Simulation summary

According to r²SCAN+rVV10, intermetallic Ba6RhPd (space group C2/m) has a minimum barium–rhodium bond distance d_min of 3.05 Å and a minimum barium–palladium bond distance d_min of 3.15 Å.
According to r²SCAN, AlCuOSe (space group P4/nmm) has a minimum aluminum–oxygen bond distance d_min of 1.93 Å, a shortest Cu–Cu distance of 2.49 Å and a minimum copper–selenium bond distance d_min of 2.49 Å.
At the r²SCAN level, Mo3N2 (space group R-3m) shows a minimum molybdenum–nitrogen bond distance d_min of 2.13 Å.
According to r²SCAN+U, FeB2O4 (space group P-1) has a minimum boron–oxygen bond distance d_min of 1.44 Å and a minimum iron–oxygen bond distance d_min of 2.10 Å.